Within rMS-RPBEl, Ba2 P1 (I4/mmm) is found to have a density of states within about 0.2 eV of the Fermi level of 0.557 states/eV per atom. Cl1 H2 Tl3 (Immm) (at 1.5 GPa) was studied in HSE06, where its density of states within about 0.2 eV of the Fermi level equals 0.190 states/eV per atom. Within WC, Zr3TiBi2P2 (P3m1) is found to have a density of states within about 0.2 eV of the Fermi level of 0.335 states/eV per atom. Within r2SCAN, In1 Mo3 (P4/mmm) (on the lattice of Ta3In) is found to have a density of states within about 0.2 eV of the Fermi level of 0.663 states/eV per atom and a mean Fermi velocity of 3.445 10⁵ m/s. Within PBEsol, Cr1 Mn2 Ni1 (P4/mmm) (+1.5% uniaxial strain along [100]) (remark: doubtful) is found to have a density of states within about 0.2 eV of the Fermi level of 0.902 states/eV per atom, a mean Fermi velocity of 2.084 10⁵ m/s, a spin polarisation near the Fermi level of -50.11 %, a largest spin moment on one atom of 2.482 μB, an energy relative to the unstrained cell of 0.691 meV/atom and a uniaxial stress, positive in tension of 1.525 GPa. Within HSE06, Ag1 Cu1 Sn8 (C222) is found to have a density of states within about 0.2 eV of the Fermi level of 0.417 states/eV per atom. Within AM05, Ni1 Pt7 (Fm$\bar{3}$m) is found to have a density of states within about 0.2 eV of the Fermi level of 1.667 states/eV per atom, a spin polarisation near the Fermi level of -25.57 % and a largest spin moment on one atom of 0.877 μB. Sc3Ru2Si (P4/mmm) was studied in HSE06, where its density of states within about 0.2 eV of the Fermi level equals 0.296 states/eV per atom. Within mTASK, zinc telluride (ZnTe) (P6$_3$/mmc) is found to have a density of states within about 0.2 eV of the Fermi level of 0.214 states/eV per atom and a mean Fermi velocity of 5.060 10⁵ m/s. Within WC, Cu2 Ni1 (P$\bar{3}$m1) (+2.25% uniaxial strain along [11-20], other dimensions held) is found to have a density of states within about 0.2 eV of the Fermi level of 0.613 states/eV per atom and a mean Fermi velocity of 4.642 10⁵ m/s. Within r2SCAN, Au1 Cd2 Ga1 O4 (I$\bar{4}$2m) is found to have a density of states within about 0.2 eV of the Fermi level of 0.306 states/eV per atom. Within r2SCAN+SOC, Ca2 Hf1 P3 Sb1 Zr1 (Pm) (-0.5% biaxial strain in the (001) plane) is found to have a density of states within about 0.2 eV of the Fermi level of 0.144 states/eV per atom.